{"compound": "self-trapped holes (a peroxide at charge +2) in amorphous In-Ga-Zn oxide (In:Ga:Zn = 5:1:6)", "system": "on atoms within a few Å of an O site at the top of the valence band, originally bonded to Ga at 1.88 Å, Zn at 2.00 Å, In at 2.15 Å, Zn at 2.17 Å, Fermi level at the conduction band minimum, against the perfect film", "method": "HISS", "remark": "a learned potential made the glass; not checked against measurements, and a related check on crystals missed; one site in one model; includes a lasting rearrangement of the glass", "formation energy (charge +2) [eV]": 3.66}
{"compound": "intermediate in the aqueous cleavage of the Si-O bond of Si(OSi(OH)3)2F-OSi(OH)3 (a cluster model of SiO2) by F⁻", "system": "3 further explicit waters, etchant at 1 mol/L, associative path; at this point: adduct", "method": "ωB97M-V/SMD//B3LYP-D4", "Si-O Wiberg bond order (bond to the leaving group)": 0.66, "intrinsic atomic orbital charge on the central Si [e]": 1.97, "intrinsic atomic orbital charge on the leaving O [e]": -1.02}
{"compound": "amorphous HfO2 with 6.7 OH per nm², carrying the product of O-H* + RuO4 → O-RuO3(OH)*", "system": "reaction RuO3(OH)* + H2 → (RuO3(OH)·H2)* (with its H-H bond parted), 1.19 nm² cell, gas at 10 Pa", "method": "transition-state theory on HSE06-D3(BJ)//r²SCAN+rVV10", "remark": "not checked against measurements; one patch of a glass that a learned potential made", "log10 of the net rate per site in s⁻¹, ignoring competing reactions (150 °C)": 3.0, "log10 of the net rate per site in s⁻¹, ignoring competing reactions (250 °C)": 3.0, "log10 of the net rate per site in s⁻¹, ignoring competing reactions (350 °C)": 3.0, "log10 of the net rate per site in s⁻¹, ignoring competing reactions (450 °C)": 3.1}
{"compound": "wurtzite Al0.75Sc0.25N with Y on 2.08% of the cation sites", "system": "stress-free, one quasi-random Al35Sc12YN48 cell, lowest unconstrained path found for polarization reversal in 48 formula units", "method": "GGA-PBEsol", "remark": "not checked against measurements", "switching barrier [meV per formula unit]": 66.5}
{"compound": "aluminium nitride (AlN)", "system": "N–B complex (Nᵢ–B_{Al}), ground-state structure at each charge state q", "method": "HSE06", "remark": "not checked against measurements", "lowest principal value of the elastic dipole (positive if it expands the crystal) (charge -1, Fermi level at the valence band top) [eV]": -8.4, "middle principal value of the elastic dipole (positive if it expands the crystal) (charge -1, Fermi level at the valence band top) [eV]": -2.1, "highest principal value of the elastic dipole (positive if it expands the crystal) (charge -1, Fermi level at the valence band top) [eV]": 14.0}
{"compound": "chlorine-on-oxygen substitutional defect in amorphous indium-gallium-zinc oxide (In:Ga:Zn molar ratio of 3:1:1)", "system": "site average", "method": "HSE06", "remark": "a learned potential made the glass; not checked against measurements", "reaction energy of filling the O vacancy (negative if favourable) (from ½Cl2, charge 0 when empty and +1 when filled, Fermi level at the conduction band minimum) [eV]": -1.91, "reaction energy of filling the O vacancy (negative if favourable) (from ½Cl2, charge +2 when empty and +1 when filled, Fermi level at the conduction band minimum) [eV]": -1.53}
{"compound": "the gas-phase dissociative electron attachment e⁻ + WOCl4(C2H4) → WOCl3(C2H4)⁻ + Cl", "method": "PBE0-D3(BJ)//ωB97X-D3(BJ)", "remark": "not checked against measurements", "thermochemical threshold energy at 0 K [eV]": -0.63}
{"compound": "Ir", "space_group": "Fm-3m", "system": "H-O pair (interstitial H and O off-centre on a vacant Ir site), 108-site supercell, 4.22 Å apart, sharing no host neighbours, H beside 6 Ir, O beside 3 Ir", "method": "r²SCAN", "displacement of O off the lattice site [Å]": 1.11}
{"compound": "ZnO in the P63mc structure containing 8.8×10²⁰ hafnium impurities per cubic centimeter on 2.08% of the zinc lattice positions", "system": "non-SOC calculation, ordered array of neutral impurities, host at its undoped r2SCAN lattice constants", "method": "HSE06 on r²SCAN geometries", "remark": "not checked against measurements", "Fermi level above the conduction band edge (undoped host with as many electrons in rigid bands) [eV]": 1.443, "density of states at the Fermi level (undoped host with as many electrons in rigid bands) [per eV per cm³]": 2.5e+21}
{"compound": "Al(acac)3 on hydroxylated α-Al₂O₃(0001) (15.3 bridging OH/nm²)", "system": "molecular adsorbate, areal density 0.73 nm⁻²", "method": "ωB97M-V//r²SCAN+rVV10", "remark": "not checked against measurements", "adsorption energy (negative if bound) [eV]": -1.14}
{"compound": "bare, unpassivated (001) surface of the C54 polymorph of TiSi₂", "system": "surface Ti atom (bonded to 6 Si, and to O of the adsorbate; 0.2 Å below the adsorbate-free surface's top heavy atom) beside reacted O2 (split into 2 × O (on Si and Ti)), surface concentration Γ = 0.64 nm⁻²", "method": "RPBE ΔSCF on r²SCAN+rVV10 geometries", "remark": "its lab check passed, but had no case like this; the thin slab distorts; the surface is metastable, as it has a lower form; its calibration, in a metal, may not carry over; other products may be lower", "core-level Ti 2p3/2 binding energy (from the Fermi level, calibrated to one measured line) [eV]": 453.60}
{"compound": "amorphous SiO2 with 4.1 OH per nm²", "system": "tetrakis(ethylmethylamido)hafnium adsorbed on a full inhibitor layer of bis(dimethylamino)dimethylsilane (bound by SiMe2(NMe2)2 + H* → SiC4H12N* + C2H7N; 2.1 per nm²), 1.45 nm² cell, gas at 10 Pa", "method": "transition-state theory on rev-vdW-DF2//r²SCAN+rVV10", "remark": "not checked against measurements; one patch of a glass that a learned potential made; the slab has a lower form; with estimated vibrations", "log10 of the equilibrium fractional coverage by the intact molecule, ignoring reactions (250 °C)": -10.5}
{"compound": "SiH2(NEt2)2 adsorbed on hydroxylated anatase TiO2(001), with 4.7 terminal OH per nm²", "system": "molecular adsorbate, areal density 0.39 nm⁻²", "method": "r²SCAN+rVV10", "remark": "the real surface's reconstruction is left out; at best metastable, as a reacted form is lower in r2SCAN+rVV10", "shortest nonbonded distance from adsorbate H to surface Ti [Å]": 2.85}
{"compound": "H-covered Si(001)-2×1 with unrebonded SB steps", "system": "reaction SnCl4(g) + H* → SnCl3* + HCl(g) (exchange with a surface group; the two bonds swap partners) at a surface Si atom at a step's edge, 4.73 nm² cell", "method": "rev-vdW-DF2//r²SCAN+rVV10", "remark": "not checked against measurements", "activation barrier (from the adsorbed state) [eV]": 1.51, "transition-state energy (relative to the separated reactants) [eV]": 1.14, "reverse barrier (from the adsorbed products) [eV]": 1.49, "overall barrier (largest rise from any state to a later one, desorption included) [eV]": 1.51}
{"compound": "an isolated pair of neutral N and Ge atoms", "system": "lowest electronic state found, positive if the Ge end is positive", "method": "scalar-relativistic r²SCAN", "dipole moment (1.5 Å apart) [D]": 2.50}
{"compound": "glassy InGaZnO₄", "system": "O atom (bonded to 3 In and 1 Ga; 3.99 Å from the defect) at interstitial H (charge -1; as a hydroxyl; nearest metals Ga at 2.4 Å, In at 2.5 Å, In at 2.7 Å, In at 2.9 Å and In at 3.1 Å)", "method": "HSE06 on r²SCAN geometries", "remark": "such values missed their lab check; a learned potential made the glass; metals trap two of the electrons, and in HSE06 such forms are almost never as stable as charge +1; includes a lasting rearrangement of the glass", "quadrupole coupling C_Q of ¹⁷O [MHz]": 2.64}
{"compound": "CaIn", "space_group": "I4/mmm, no. 139", "system": "DFT-r2SCAN optimised crystal structure", "method": "r²SCAN + spin-orbit coupling + Boltzmann transport with a constant mean free path", "remark": "the same calculation in r2SCAN missed its lab check; a component's sign depends on the scattering that is assumed; so anisotropic that a polycrystal's value can lie far from the mean", "ordinary weak-field Hall coefficient at 295 K (negative if electron-like) (field along a) [×10⁻¹⁰ m³/C]": 2.73, "ordinary weak-field Hall coefficient at 295 K (negative if electron-like) (field along c) [×10⁻¹⁰ m³/C]": -0.960, "ordinary weak-field Hall coefficient at 295 K (negative if electron-like) (averaged over directions) [×10⁻¹⁰ m³/C]": 1.50}
{"compound": "a-Ta₂O₅ slab with 4.7 surface OH per nm²", "system": "reaction MoCl5 → MoCl4* + Cl* at a full inhibitor layer of acetylacetone (enol) (bound by Hacac + OH* → C5H7O2* + H2O; 3.1 per nm²), 1.27 nm² supercell, gas pressure 10 Pa", "method": "transition-state theory on rev-vdW-DF2//r²SCAN+rVV10", "remark": "not checked against measurements; from a constrained structure, not a true saddle; one patch of a glass that a learned potential made; other bonds change too; the slab has a lower form; with estimated vibrations", "Arrhenius activation energy of the reaction from the adsorbed state (400 °C) [eV]": 0.57, "log10 of the rate constant of the reaction from the adsorbed state in s⁻¹ (400 °C)": 8.9, "log10 of the forward rate per site in s⁻¹, ignoring the reverse reaction (400 °C)": 1.4}
{"compound": "clean InN(0001)-(2×2) with In adatoms", "system": "reaction H2O(g) → OH* + H* (dissociative adsorption; OH goes to the In rest atom and H to the In adatom) at an adatom and the nearest rest atom (bare In and bare In), slab model with a 1.30 nm² lateral cell", "method": "r²SCAN+rVV10", "O-In distance at the transition state (a bond that the reaction forms) [Å]": 2.12, "H-In distance at the transition state (a bond that the reaction forms) [Å]": 2.19, "O-H distance at the transition state (a bond that the reaction breaks) [Å]": 1.53, "lower bound on the transition state's imaginary frequency [cm-1]": 1117}
{"compound": "GaN", "space_group": "F-43m", "system": "coherent twin boundary on (111), a rotation twin", "method": "r²SCAN with an RPA correction", "remark": "not checked against measurements", "fault energy [mJ/m²]": -33.6}
{"compound": "wurtzite Al₀.₆₇Sc₀.₃₃N with 2.08% B on the cation sublattice", "system": "zero external stress, single Al₃₁Sc₁₆BN₄₈ SQS cell, lowest-lying free (unconstrained) switching path found, 48-f.u. cell", "method": "GGA-PBEsol", "remark": "not checked against measurements", "switching barrier [meV per formula unit]": 51.8}
{"compound": "molybdenum film growth reaction Mo(CH₂CHCH₂)₄(g) + 12 O₂(g) → Mo(s) + 12 CO₂(g) + 10 H₂(g)", "method": "ωB97M(2) with measured sublimation enthalpies", "remark": "the same calculation in ωB97M-V missed its lab check", "reaction enthalpy at 298 K [eV]": -51.05}
{"compound": "amorphous mixed oxide of indium, gallium and zinc in the atomic proportions 2:1:1", "system": "Ga atom (bonded to 4 O at 1.83 to 1.90 Å) (the lower in coupling of 2 such), pristine, quenched model 7", "method": "r²SCAN", "remark": "such values missed their lab check; a learned potential made the glass", "quadrupole coupling C_Q of ⁷¹Ga [MHz]": 18.5, "field-gradient asymmetry η": 0.88}
{"compound": "orthorhombic (Pca2_1) Hf₀.₅Zr₀.₅O₂(001) ferroelectric capacitor with W(110) electrodes at zero bias", "system": "8 cation planes thick, ordered alloy, bcc W strained to fit the film, single domain, polarization counted from cubic fluorite, with Si in place of all the outermost cations at its top interface, at the top electrode", "method": "RPBE on r²SCAN+rVV10 geometries", "remark": "the same calculation in r2SCAN+rVV10 missed its lab check; an interface reacted; includes any change in the interface's bonding", "change in the electron barrier on polarization switching (pointing away from the electrode minus toward it) [eV]": 0.43}
{"compound": "unsupported 2-cation-layer (111) slab cleaved from ferroelectric o-ZrO₂ (Pca21)", "system": "polar axis [001], adsorbed species: OH⁻ (positive face) and H⁺ (negative face), 1 each per 46 Å²", "method": "r²SCAN+rVV10", "remark": "not checked against measurements", "surface energy (mean of both faces, relative to the crystal and free H2O at 0 K) [J/m2]": 1.2, "energy relative to the bulk monoclinic (P21/c) phase and free H2O at 0 K [meV per cation]": 860.9, "energy of the crystal that it was cut from relative to the bulk monoclinic (P21/c) phase [meV per cation]": 34.8, "energy change from the bare film (per pair of charges put on the faces, taking up H2O, negative if favorable) [eV]": -1.687}
{"compound": "Si₀.₅Ge₀.₅(100)(2×1) with two H per dimer (one on each atom)", "system": "etch step (*Ge)2(*SiH)GeH + NF2(g) → (*Ge)2(*SiH)Ge• + NHF2(g) (NF2• taking H), simulation box with 1.22 nm² in-plane area", "method": "transition-state theory on r²SCAN+rVV10", "remark": "this method missed its lab check on barriers; one random arrangement of the alloy; semilocal DFT tends to lower or remove radicals' barriers", "log10 of the rate of crossing the barrier in s⁻¹ (from the gas at 1 Torr, per free site, 25 °C)": 0.3, "log10 of the rate of crossing the barrier in s⁻¹ (from the gas at 1 Torr, per free site, 250 °C)": 1.3, "log10 of the rate of crossing the barrier in s⁻¹ (from the gas at 1 Torr, per free site, 600 °C)": 2.0, "log10 of the rate constant of crossing the barrier in s⁻¹ (from the adsorbed state, 25 °C)": 8.4}
{"compound": "interstitial oxygen in amorphous indium gallium oxide (In:Ga = 1:5)", "system": "at a site where it rests at charge 0 as a peroxide ion, with O bonded to Ga at 1.88 Å, In at 2.13 Å, and O bonded to Ga at 1.86 Å, Fermi level at the conduction band minimum, against ½O2", "method": "DD-PBE0", "remark": "a learned potential made the glass; not checked against measurements, and a related check on crystals missed; one site in one model", "formation energy (charge 0) [eV]": 0.98}
{"compound": "amorphous mixed oxide of indium, gallium and zinc in the atomic proportions 3:2:1", "system": "O atom (bonded to 3 In and 1 Ga; 3.06 Å from the defect) at an O vacancy (charge 0; the missing O was bonded to 3 In and 1 Ga; nearest metals Ga at 1.4 Å, In at 1.8 Å, In at 2.3 Å, In at 2.9 Å and Ga at 3.7 Å)", "method": "r²SCAN", "remark": "such values missed their lab check; a learned potential made the glass; the structure isn't a minimum in HSE06", "quadrupole coupling C_Q of ¹⁷O [MHz]": 2.87, "field-gradient asymmetry η": 0.47}
{"compound": "reactant adduct in the vapor-phase protolysis step ZrF₄ + HCOOH → Zr(HCOO)F₃ + HF", "system": "multiplicity: singlet", "method": "ωB97X-D3(BJ)", "entropy at 298 K and 1 bar relative to the separated reactants [J/(mol K)]": -152.1, "total Hirshfeld charge on the first reactant's atoms [e]": -0.17}
{"compound": "gas-phase reaction Ti(NiPr2)(OMe)3 → Ti(OMe)3 + NiPr2", "method": "a collision-limit estimate on ωB97M-V//PBE0-D3(BJ)", "remark": "not checked against measurements; unsure, as CCSD(T) disagrees", "log10 of an upper bound on the high-pressure rate constant in s⁻¹ (200 °C)": -8.8, "log10 of an upper bound on the high-pressure rate constant in s⁻¹ (300 °C)": -3.5, "log10 of an upper bound on the high-pressure rate constant in s⁻¹ (400 °C)": 0.3}
{"compound": "bare Cu(111)", "system": "reaction [C4H9O3P]H* + Hf(NEtMe)4 → [C4H9O3P]Hf(NEtMe)3* + HNEtMe (Hf(NEtMe)4 = tetrakis(ethylmethylamido)hafnium) at a full inhibitor layer of butylphosphonic acid (bound by BuPO3H2 → PC4H10O3* + ½ H2; 5.4 per nm²), less one molecule per cell,, 1.48 nm² cell, gas at 10 Pa", "method": "transition-state theory on r²SCAN+rVV10", "remark": "not checked against measurements; a chelated product may be lower; a product has no bond to the surface, and might desorb; the reference layer relaxed to a lower form; the separated products may be too high; with estimated vibrations", "Arrhenius activation energy of desorption of the gaseous product (250 °C) [eV]": 0.91, "log10 of the prefactor of desorption of the gaseous product in s⁻¹ (250 °C)": 15.0, "log10 of the rate constant of desorption of the gaseous product in s⁻¹ (250 °C)": 6.2}
{"compound": "B2 LuIr", "method": "RPBE + Boltzmann transport with electron-phonon scattering", "remark": "the same calculation in r2SCAN missed its lab check on Hall coefficients for a constant mean free path; may not be converged", "ordinary weak-field Hall coefficient at 295 K (negative if electron-like) [×10⁻¹⁰ m³/C]": 4.65, "phonon-limited Hall mobility at 295 K [cm²/(V s)]": 120}